Computed values

When Bi substituting for Se in MgCd2S2Se (Imm2) (1 in 5) is calculated with LDA, the total spin moment per cell is 0.978 μB and the largest single-site spin moment (m_max) is 0.250 μB. We ran r2SCAN on Ta substituting for Zr in ZrMo2O8 (C2/c) (1 in 4) and found that its total spin moment per cell is 1 μB and its largest single-site spin moment (m_max) is 0.188 μB. When a Bi substitutional on Te in PdCs2SeTe (Cm, no. 8) (1/7 substitution) is calculated with r2SCAN, the total spin moment per cell is 1 μB and the largest single-site spin moment (m_max) is 0.254 μB. We ran PBEsol+D3(BJ) on a neutral Al interstitial in Al8PAs5Sb2 (Pm) (48-atom cell) (remark: doubtful) and found that its total spin moment per cell is 0.048 μB and its largest single-site spin moment (m_max) is 0.001 μB. We ran HSE06 on a P substitutional on Te (site 1 of 3) in Pd3VTe8 (C2/m, no. 12) (1/24 substitution) (remark: not the ground state; doubtful: the cells may be in different spin or electronic states, so their differences needn't come from the stated change) and found that its total spin moment per cell is 5.764 μB and its largest single-site spin moment (m_max) is 2.058 μB. When a neutral Zn interstitial in Cd2Zn4S3Se3 (P3m1) (48-atom cell) is calculated with HSE06 (remark: doubtful), the total spin moment per cell is 0.000 μB. When Pt substituting for Pd in MnPdO4 (P21/c) (1 in 6) is calculated with PBEsol (remark: doubtful: it relaxed to a cell whose proportions differ from the given one's by over 8%), the total spin moment per cell is 0.001 μB and the largest single-site spin moment (m_max) is 2.274 μB. We ran PBEsol on a Cd substitutional on Si in hexagonal CrSi2 (1/18 substitution) (remark: doubtful) and found that its total spin moment per cell is 0.362 μB and its largest single-site spin moment (m_max) is 0.049 μB. We ran PBEsol+U+SOC on a Gd substitutional on Ba in TaBiBa2O6 (R-3, no. 148) (1/8 substitution) (remark: doubtful) and found that its total spin moment per cell is 7.772 μB, its largest single-site spin moment (m_max) is 6.845 μB and its largest single-atom μ_orb (magnitude) is 0.024 μB. When a neutral Zn vacancy in ordered Mg0.75Zn0.25O (P-43m, no. 215) (cell size N_atoms = 32) is calculated with SOGGA11, the total spin moment per cell is 2 μB and the largest single-site spin moment (m_max) is 0.305 μB. When a Ge substitutional on Bi in Cs2Sr2AsBi (P4mm, no. 99) (1/4 substitution) is calculated with HSE06, the total spin moment per cell is 1 μB and the largest single-site spin moment (m_max) is 0.432 μB. When a neutral Cr vacancy in CrKSeTe (R3m, no. 160) (cell size N_atoms = 28) is calculated with r2SCAN (remark: doubtful: the moment doesn't fit the electron count, so bands are partly filled on this k-mesh), the total spin moment per cell is 15.44 μB and the largest single-site spin moment (m_max) is 3.113 μB. When a Ti substitutional on Zn (site 2 of 3) in Mo2Zn3O9 (P2_1/m, no. 11) (1/6 substitution) is calculated with PBEsol, the total spin moment per cell is 2 μB and the largest single-site spin moment (m_max) is 0.573 μB. We ran PBEsol on a Ge substitutional on O (2-fold site) in β-MoZnO4 (with 12.5% germanium) (remark: doubtful: the moment doesn't fit the electron count, so bands are partly filled on this k-mesh) and found that its total spin moment per cell is 1.863 μB and its largest single-site spin moment (m_max) is 0.822 μB. When a Co substitutional on Ag in AgLaSeTe (P2_1/c, no. 14) (with 12.5% cobalt) is calculated with r2SCAN+rVV10, the total spin moment per cell is 2 μB and the largest single-site spin moment (m_max) is 1.879 μB. We ran PBEsol on an In substitutional on Zn (site 2 of 2) in ZnBeTe2 (Cm, no. 8) (1/8 substitution) (remark: doubtful: it relaxed to a cell whose proportions differ from the given one's by over 8%) and found that its total spin moment per cell is 0.239 μB and its largest single-site spin moment (m_max) is 0.050 μB.